Na2In2SiS6 (Cc) / r2SCAN meta-GGA / cohesive energy per atom 3.69 eV per atom
LiGaO2 (Pna21, orthorhombic) / B3LYP / static εr 6.8; vs experimental value: static permittivity 8.5 (for longitudinal-wave transducer element)